Calculations on zinc-blende ZnSe (uniaxially strained by +4.5% along [110]) with r2SCAN yield a ρ of 5.186 g/cc, a ⟨d_NN⟩ of 2.454 angstrom, a shortest Zn nearest-neighbour distance of 2.454 angstrom, a longest Zn–X distance (X = first-shell neighbor) of 2.484 angstrom and an average transverse strain of -1.338 %. As measured, unstrained ZnSe (zincblende, F-43m) has a density of 5.27 g/cm³. With r2SCAN, we obtain for Al2Mo3Hf2Ta (C2, No. 5) a ρ of 10.68 g/cc, a ⟨d_NN⟩ of 2.626 angstrom, an a-axis lattice constant of 7.262 angstrom, a unit-cell edge length b of 7.321 angstrom, a c lattice constant of 5.147 angstrom and an interaxial angle β in the conventional cell of 90.38 degrees. With r2SCAN, we obtain for Ag7CuGe (Imm2, No. 44) a ρ of 9.860 g/cc, a ⟨d_NN⟩ of 2.803 angstrom, an a-axis lattice constant of 4.052 angstrom, a unit-cell edge length b of 8.628 angstrom, a c lattice constant of 8.587 angstrom and an average distance between Cu and its 12 nearest neighbours of 2.832 angstrom. Calculations on HfMo3 (P4/mmm) with r2SCAN yield a ρ of 11.62 g/cc, a ⟨d_NN⟩ of 2.786 angstrom, an a-axis lattice constant of 4.549 angstrom, a c lattice constant of 3.219 angstrom and a mean Mo-site bond distance (CN = 8) of 2.786 angstrom. With r2SCAN, we obtain for Pd2NbHf5 (I4/mmm, No. 139) a ρ of 12.82 g/cc, a ⟨d_NN⟩ of 2.898 angstrom, an a-axis lattice constant of 4.616 angstrom, a c lattice constant of 14.56 angstrom, an average distance between Nb and its 14 nearest neighbours of 3.173 angstrom and an average distance between Hf and its 14 nearest neighbours of 3.140 angstrom. With HSE06, we obtain for CaSr2Na3AsSb2 (Amm2, No. 38) a ρ of 3.778 g/cc, a ⟨d_NN⟩ of 3.116 angstrom, an a-axis lattice constant of 4.719 angstrom, a unit-cell edge length b of 13.84 angstrom, a c lattice constant of 8.114 angstrom and an average distance between Sr and its 11 nearest neighbours of 3.566 angstrom. With r2SCAN, we obtain for FePtNi2 (P4/mmm, No. 123) a ρ of 12.47 g/cc, a ⟨d_NN⟩ of 2.588 angstrom, an average distance between Ni and its 12 nearest neighbours of 2.588 angstrom and an average distance between Pt and its 12 nearest neighbours of 2.588 angstrom. With HSE06, we obtain for MgCd3O4 (P-43m) (+1.5% uniaxial strain along [110]) a ρ of 5.846 g/cc, a ⟨d_NN⟩ of 2.067 angstrom, a shortest O nearest-neighbour distance of 1.988 angstrom, a longest O–X distance (X = first-shell neighbor) of 2.199 angstrom and an average transverse strain of -0.593 %. With HSE06, we obtain for Rb3ClBr2 (P-3m1) a ρ of 3.087 g/cc, a ⟨d_NN⟩ of 3.418 angstrom, an a-axis lattice constant of 4.855 angstrom, a c lattice constant of 11.90 angstrom and a mean Rb-site bond distance (CN = 6) of 3.435 angstrom. Calculations on Zn6Pt4ScY (Immm, No. 71) with r2SCAN yield a ρ of 10.91 g/cc, a ⟨d_NN⟩ of 2.657 angstrom, an a-axis lattice constant of 5.195 angstrom, a unit-cell edge length b of 8.532 angstrom, a c lattice constant of 8.972 angstrom and an average distance between Sc and its 6 nearest neighbours of 2.960 angstrom. With rVV10, we obtain for PdSnTe3S (Cm, No. 8) a ρ of 6.609 g/cc, a ⟨d_NN⟩ of 2.827 angstrom, an a-axis lattice constant of 7.183 angstrom, a unit-cell edge length b of 4.126 angstrom, a c lattice constant of 10.85 angstrom and an interaxial angle β in the conventional cell of 90.89 degrees. With r2SCAN, we obtain for zinc oxide (I4/m, No. 87) a ρ of 4.821 g/cc, a ⟨d_NN⟩ of 1.897 angstrom, an a-axis lattice constant of 8.197 angstrom, a c lattice constant of 3.338 angstrom and a mean Zn-site bond distance (CN = 4) of 1.977 angstrom. When ZnO (zincite, P63mc) is measured, the density is 5.66 g/cm³ (293 K).